## near-interface O vacancy in a-SiO2/β-Ga2O3(010), site 5.3 Å inside β-Ga2O3, measured from interface 1, coordinated by 3 Ga
hybrid DFT (HSE06) results
remark: one site in one model; a metastable level; this method missed its lab check; includes rebonding
vertical level above valence band of β-Ga2O3 (charge +1 to 0): 3.97 eV
energy gained by relaxing the defect in charge state 0 from the geometry of charge state +1: 1.42 eV
vertical level above valence band of β-Ga2O3 (charge 0 to +1): 0.70 eV
energy gained by relaxing the defect in charge state +1 from the geometry of charge state 0: 1.85 eV
configuration-coordinate difference ΔQ between the +1 and 0 charge states: 8.5 amu^½ Å

## near-interface O vacancy in a-Al2O3/β-Ga2O3(-201), a-Al2O3 side, 5.0 Å from interface 1, site with 3 Al nearest neighbors
hybrid DFT (HSE06) results
remark: one site in one model; one charge is only metastable; a lower structure may be missing; this method missed its lab check; includes rebonding
vertical level above valence band of β-Ga2O3 (charge +1 to +2): 2.69 eV
energy gained by relaxing the defect in charge state +2 from the geometry of charge state +1: 2.30 eV
configuration-coordinate difference ΔQ between the +2 and +1 charge states: 5.3 amu^½ Å